First-principles data

Compound, Symmetry, Functional, Formation energy [eV per atom]
Bi1 O1 S2 Te1, P4/nmm, PBEsol, -0.5